Simulation summary

When the post-reaction complex of the silylation Co(CH<sub>2</sub>CHCH<sub>2</sub>)(CO)<sub>3</sub> + SiHCl<sub>3</sub> → Co(SiCl<sub>3</sub>)(CO)<sub>3</sub> + CH<sub>3</sub>CHCH<sub>2</sub> in the gas phase (singlet) is calculated with ωB97X-D3(BJ), the Co–C distance (bond broken in the reaction) is 2.11 Å, the Mayer bond order (MBO) of the Co–C bond cleaved during the reaction is 1.14, the H–Si distance (bond broken in the reaction) is 4.28 Å, the Mayer bond order (MBO) of the H–Si bond cleaved during the reaction is 0.00, the d(Co–Si) for the bond formed by the reaction is 2.24 Å and the Mayer bond order for the cobalt–silicon bond established in the course of the reaction is 0.87.